{"formula": "ordered Hf₀.₅Zr₀.₅O₂", "sg": "Pc", "case": "at 5 GPa", "xc": "DFT (PBE)", "electron band mass [m_0]": 1.40}
{"formula": "Hf₂ZrVS₈", "sg": "P-3m1", "xc": "DFT-LDA", "remark": "doubtful: it includes the strain energy of another functional's geometry", "formation energy per atom [eV atom⁻¹]": -1.5}